formula	symmetry	system	theory	result
Cu2NiNb	Pmmn	-	PBEsol	lowest zone-center optical phonon frequency (negative if imaginary) 115.8 cm-1; EPC constant λ 0.395; electronic mean free path ℓ at 300 K 4.339 nm
antiperovskite InTi3N	-	under uniaxial strain of +4.5% in the [001] direction, other dimensions fixed	MACE-MPA-0 (machine-learned potential)	lowest zone-center optical phonon frequency (negative if imaginary) 119.8 cm-1